Simulation summary

According to HSE06+D3, NbAg₂TlSe₄ (I4̄2m) has a magnetization M of 0.00 μ_B/atom.
At the r2SCAN level, AlMoGe (P3₁12) shows a magnetization M of 0.00 μ_B/atom.
According to r2SCAN, Fe₂₄Zr₅ (I4̄3m) has a magnetization M of 1.98 μ_B/atom.
According to r2SCAN+rVV10, LaTlS₂ (R3̄m) has a magnetization M of 0.00 μ_B/atom.
At the HSE06 level, CrF2 (P42/mnm) shows a magnetization M of 0.00 μ_B/atom.
At the r2SCAN+rVV10 level, Ga₂HgS₂ (C2/m) shows a magnetization M of 0.00 μ_B/atom.
According to r2SCAN, Co₂Er₃Ge₄ (C2/m) (remark: 4f moments left out) has a magnetization M of 0.00 μ_B/atom.
According to r2SCAN, MnCuSb (F-43m) has a magnetization M of 0.00 μ_B/atom.